Within PBEsol+DMFT, TaMoSi3C5 (space group P3m1) is found to have a largest lasting moment of a d shell in the paramagnet of 0.224 μB, a largest instantaneous moment of a d shell of 1.756 μB and a mass enhancement of the quasiparticles of 1.117.
Hf4Ru3Co (space group Pmmm) (+0.5% (001) biaxial strain) was studied in PBEsol+DMFT, where its largest lasting moment of a d shell in the paramagnet equals 0.561 μB, its largest instantaneous moment of a d shell equals 1.511 μB and its mass enhancement of the quasiparticles equals 1.503.
Within PBEsol+DMFT, Ni3GeTe2 (space group P63/mmc) is found to have a largest lasting moment of a d shell in the paramagnet of 0.081 μB, a largest instantaneous moment of a d shell of 0.992 μB and a mass enhancement of the quasiparticles of 1.257.
Within PBEsol+DMFT, TaTiCoIn (space group P4mm) is found to have a largest lasting moment of a d shell in the paramagnet of 0.435 μB, a largest instantaneous moment of a d shell of 1.655 μB and a mass enhancement of the quasiparticles of 1.502.